Simulation summary

Crystal, Space group, System, Theory, Remark, Result
monoclinic ordered Hf0.5Zr0.5O2 (010) surface, Pc, film thickness 10.5 Å, PBEsol, -, electron affinity 3.34 eV
wurtzite silicon carbide (10-10) surface, -, "slab thickness 13.4 Å, H-passivated", PBE, -, excess energy per unit surface area vs. the bulk and free H2 molecules -0.060 J/m2
tetragonal NaCuSe, P4/nmm, "neutral V_Na center, 24-atom host supercell, chemical potentials taken from the elemental phases", RPBE, doubtful: it includes the strain energy of another functional's geometry, formation enthalpy 1.34 eV
rhombohedral TaVC2, R-3m, "Pb_Ta center, substituted fraction x = 1/7", PBEsol, -, substitution energy E_sub 8.46 eV